Calculated properties

orthorhombic PtLa2Ge [Amm2] / DFT (r2SCAN) / ΔEf: -1.1 eV per atom
tetragonal Sn2Nb4TiSi [I4/mcm] / DFT (r2SCAN) / ΔEf: -0.4 eV per atom
monoclinic gallium monochloride [C2/m] / r2SCAN+rVV10 / ΔEf: -0.9 eV per atom
BaMo4P3 [P4/mmm] / DFT-PBE / ΔEf: -0.4 eV per atom
Mg2Pt2SnSi [I-42d] / DFT (r2SCAN) / ΔEf: -0.7 eV per atom
monoclinic W2BeS7 [C2] / r2SCAN+rVV10 / ΔEf: -0.5 eV per atom
HfZnPN [R-3m] / DFT (r2SCAN) / ΔEf: -1.1 eV per atom
hexagonal Hg3Li [P63/mmc] / DFT (r2SCAN) / ΔEf: -0.2 eV per atom [experiment: formation enthalpy = -113 kJ/mol]
BeAlB3O7 [P-43m] / DFT (r2SCAN) / ΔEf: -2.8 eV per atom
wurtz-kesterite ZnCu2GeO4 / HSE06+D3 / ΔEf: -1.1 eV per atom
cubic Ga8Ir4Li3 [Pm-3m] / DFT (r2SCAN) / ΔEf: -0.5 eV per atom
BaAl2 [Imma] / DFT (r2SCAN) / ΔEf: -0.3 eV per atom
cubic GaIrLi2 [F-43m] / DFT-PBE / ΔEf: -0.4 eV per atom
BaTh3Ir2Pt2 [Pmmn] / r2SCAN+rVV10 / ΔEf: -1.0 eV per atom
hexagonal gallium(II) telluride [P63/mmc] / DFT (r2SCAN) / ΔEf: -0.4 eV per atom [experiment: GaTe (C2/m): formation enthalpy = -78.8 kJ/mol (298 K, calorimetry)]
monoclinic Pt7Pd2Bi2Te6 [Cm] / r2SCAN+rVV10 / ΔEf: -0.3 eV per atom